{"compound": "SrAs3", "space_group": "C2/m", "method": "MACE-MPA-0 (machine-learned potential)", "lowest optical phonon at the zone centre (negative if imaginary) [cm⁻¹]": 44.67}
{"compound": "RbCdSbBr3Cl3", "space_group": "P1", "system": "+0.8% uniaxial strain along [100]", "method": "r2SCAN0+SOC", "computed band gap [eV]": 4.53}
{"compound": "GaInPAs", "space_group": "P3m1", "system": "(10-10) in-plane biaxial strain of +0.8%", "method": "GFN1-xTB (tight binding)", "energy relative to the unstrained cell [meV/atom]": 1.167, "mean in-plane stress, positive in tension [GPa]": 0.954}
{"compound": "WVSe2Te2", "space_group": "P3m1", "method": "MS-PBEl", "density of states within about 0.2 eV of the Fermi level [states/eV per atom]": 0.138, "spin polarisation near the Fermi level [%]": -21.57, "largest spin moment on one atom [μB]": 1.047}